Calculated properties

Crystal, System, Functional, Remark, Result
amorphous 4:1:1 indium-gallium-zinc oxide, "In atom (bonded to 5 O; to 6 O without the defect; 3.75 Å from the defect) at interstitial H (charge -1; as H on metal; nearest metals In at 1.8 Å, In at 1.9 Å, Zn at 3.1 Å, In at 3.3 Å and Ga at 3.3 Å)", r²SCAN, "not checked against measurements; a learned potential made the glass; usually not the lowest form at this charge; without the cell's charged background, about 0.2 eV higher per unit of positive charge; with the core hole its sign may differ", "initial-state In 1s core-level binding energy shift relative to the In average in the defect-free film 0.00 eV; In 1s binding energy shift without final-state effects, relative to the same atom in the absence of the defect -0.09 eV"
amorphous Si3N4 surface terminated with 4.3 NH2 and 4.3 NH per nm², "etch step (*N)2(*NH)Si(NH2) + HF(g) → (*N)2(*NH)SiF + NH3(g) (HF replacing NH2, with a neighbouring group of the surface as the proton's relay), at the Si atom initially coordinated to four N atoms at 1.71, 1.71, 1.81 and 1.85 Å, breaking the 1.71 Å bond, 1.16 nm² supercell", RPBE//r2SCAN+rVV10, "not checked against measurements; its edge-sharing tetrahedra may be unusually reactive; one patch of a glass that a learned potential made; one site of one small amorphous model; other bonds change too; the surface is metastable, as it has a lower form", ΔE (separated reactants → separated products) -1.08 eV; reaction energy from separated reactants to adsorbed products -1.05 eV; desorption energy of the gas-phase product -0.03 eV